Simulation summary

1. trigonal Al2 Cu3 Ti5 (P3m1, no. 156), neutral Al-on-Cu antisite defect (site 2 of 3), 40-atom cell, from the pure elements: GGA-PBEsol formation energy E_f -0.73 eV
2. monoclinic Pt1 S2 Se2 Ti1 (Pm, no. 6), neutral S vacancy (next to 1 Pt and 2 Ti), 24-atom cell, from the pure elements: HSE (remark: doubtful: it includes the strain energy of another functional's geometry) formation energy E_f 1.14 eV
3. monoclinic Mo1 Se4 Sn1 (Cm, no. 8), neutral Se vacancy (next to 2 Mo and 1 Sn), 36-atom cell, from the pure elements: PET-OMat-S (machine-learned potential) (remark: doubtful: it includes the strain energy of another functional's geometry) formation energy E_f 1.47 eV
4. tetragonal As1 Nb1 O1 Y1 (P4/nmm, no. 129), neutral As vacancy, 32-atom cell, from the pure elements: r²SCAN formation energy E_f 3.13 eV
5. orthorhombic S1 Se1 Zn2 (Pmm2, no. 25), neutral Li at an interstitial site, 24-atom cell, from the pure elements: PBEsol+D3(BJ) (remark: doubtful: it includes the strain energy of another functional's geometry) formation energy E_f 0.73 eV
6. cubic Al1 Pd1 Ti1 Zn1 (F-43m, no. 216), neutral Pd-on-Zn antisite defect, 32-atom cell, from the pure elements: GGA-PBEsol formation energy E_f -1.27 eV
7. trigonal I2 La2 Sn1 (P-3m1, no. 164), neutral Sn vacancy, 35-atom cell, from the pure elements: HSE06+D3(BJ) (remark: doubtful: it includes the strain energy of another functional's geometry) formation energy E_f 3.25 eV
8. rhombohedral Cl6 K2 Sn1 Sr1 (R3, no. 146), neutral Sr-on-K antisite defect (site 1 of 2), 30-atom cell, from the pure elements: LDA (remark: doubtful: it includes the strain energy of another functional's geometry) formation energy E_f -0.20 eV
9. rhombohedral Ba1 Sr1 Zn2 (R3m, no. 160), neutral Zn vacancy (site 2 of 2), 28-atom cell, from the pure elements: GGA-PBEsol formation energy E_f 0.87 eV
10. hexagonal Ag1 In1 (P6/mmm, no. 191), neutral In-on-Ag antisite defect, 36-atom cell, In-rich: GGA-PBEsol (remark: doubtful) formation energy E_f 0.53 eV
11. tetragonal Al2 Cr1 Cu1 Ir2 Zr2 (P-4m2, no. 115), neutral Cr-on-Cu antisite defect, 32-atom cell, from the pure elements: r2SCAN+rVV10 (remark: doubtful: it includes the strain energy of another functional's geometry) formation energy E_f 0.26 eV
12. Nb4InGaC2 (P-6m2), neutral Nb interstitial, 32-atom cell, from the pure elements: GGA-PBEsol formation energy E_f 1.97 eV
13. cubic Al1 Cu1 Pd1 Rh1 (F-43m, no. 216), neutral Rh-on-Pd antisite defect, 32-atom cell, from the pure elements: N12 formation energy E_f 0.35 eV
14. In2AlAsSb2 (Pm), neutral In vacancy (site 1 of 4), 24-atom cell, from the pure elements: r2SCAN+SOC (remark: doubtful: it includes the strain energy of another functional's geometry) formation energy E_f 2.33 eV
15. orthorhombic Hf2 Ir5 Pt1 (Pbam, no. 55), neutral Ir vacancy (site 1 of 3), 32-atom cell, from the pure elements: GGA-PBEsol formation energy E_f 2.94 eV
16. triclinic As3 Ca1 Sr1 Zn2 (P-1, no. 2), neutral Ca vacancy, 28-atom cell, from the pure elements: HSE (remark: doubtful: it includes the strain energy of another functional's geometry) formation energy E_f 4.14 eV
17. HfPtGe (Pnma), neutral Hf-on-Pt antisite, 24-atom cell, from the pure elements: r²SCAN formation energy E_f 1.90 eV
18. tetragonal Ga3 Mg1 Y4 (P4/mmm, no. 123), neutral Mg vacancy, 32-atom cell, from the pure elements: PET-OMat-S (machine-learned potential) formation energy E_f 0.34 eV
19. MgZn2SeTe2 (P3m1), neutral H interstitial, 24-atom cell, from the pure elements: HSE (remark: doubtful: it includes the strain energy of another functional's geometry) formation energy E_f 2.06 eV
20. monoclinic Cd1 Mg1 O3 Zn1 (C2/m, no. 12), neutral Zn-on-Cd antisite defect, 36-atom cell, from the pure elements: HSE formation energy E_f -0.83 eV
21. hexagonal Al1 Sc2 Zn3 (P6_3/mmc, no. 194), neutral Al-on-Sc antisite defect, 36-atom cell, from the pure elements: LDA (remark: doubtful: it includes the strain energy of another functional's geometry) formation energy E_f 1.14 eV
22. rhombohedral Mo1 Nb3 S7 Se1 (R3m, no. 160), neutral S vacancy (site 1 of 7), 36-atom cell, from the pure elements: r2SCAN+rVV10 formation energy E_f 3.58 eV
23. tetragonal magnesium boron nitride (P4/mmm, no. 123), neutral B self-interstitial, 56-atom cell, from the pure elements: HSE (remark: doubtful: it includes the strain energy of another functional's geometry) formation energy E_f 1.86 eV
24. monoclinic Ag4 Al3 Cu1 (P2/m, no. 10), neutral Ag vacancy (next to 4 Ag, 4 Al and 4 Cu), 32-atom cell, from the pure elements: LDA (remark: doubtful: it includes the strain energy of another functional's geometry) formation energy E_f 1.07 eV
25. monoclinic Al6 Cu1 Ti7 (P2/m, no. 10), neutral Al vacancy (site 3 of 3), 28-atom cell, from the pure elements: SevenNet-l3i5 (machine-learned potential) formation energy E_f 2.38 eV
26. cubic Bi1 Zr1 (P2_13, no. 198), neutral Bi vacancy, 32-atom cell, Zr-rich: GGA-PBEsol formation energy E_f 2.05 eV
27. tetragonal Al1 Ba2 In7 (P-4m2, no. 115), neutral In-on-Al antisite defect, 40-atom cell, from the pure elements: GGA-PBEsol formation energy E_f -0.35 eV
28. TiVAl2 (I4/mmm), neutral Ti-on-V antisite, 36-atom cell, from the pure elements: HSE (remark: doubtful: it includes the strain energy of another functional's geometry) formation energy E_f -0.12 eV
29. La2Cu3Ge (Fmmm), neutral Cu vacancy (site 2 of 2), 36-atom cell, from the pure elements: GGA-PBEsol formation energy E_f 0.89 eV
30. tetragonal Ge2 Pd1 Rh1 Sr1 (P4/nmm, no. 129), neutral Rh vacancy, 30-atom cell, from the pure elements: SevenNet-l3i5 (machine-learned potential) formation energy E_f 1.53 eV
31. Se6 Sn2 Te1, neutral Te-on-Sn antisite defect in a sheet, 27-atom cell, from the pure elements: HSE formation energy E_f 1.46 eV
32. trigonal C2 N3 Nb3 V2 (P3m1, no. 156), neutral Nb vacancy (site 3 of 3), 40-atom cell, from the pure elements: r²SCAN formation energy E_f 3.80 eV